We ran r2SCAN meta-GGA on Mg8PtGa2 intermetallic [#12] and found that its absorption of a small sphere in water (400 to 700 nm) is 9.9 μm²/μm³ and its absorption of a small sphere in water (700 to 1350 nm) is 3.3 μm²/μm³.